{"compound": "Hf₃Zr₃C₂N₂", "space_group": "R3̄", "system": "2:2 superlattice", "method": "DFT-PBE", "mean atomic volume [Å³/atom]": 15}